At the r²SCAN + spin-orbit coupling level, tetragonal Rh2CoSb shows an orbital moments (spins along c, Rh) of 0.007 μB.

At the r²SCAN level, Nb4As3 (Cmcm) shows a Young's modulus of 230 GPa and a universal anisotropy index of 0.27.